Crystal  Space group  Method  net spin moment [Bohr magnetons per atom]
NpCuPO  P4/nmm  r²SCAN  0.78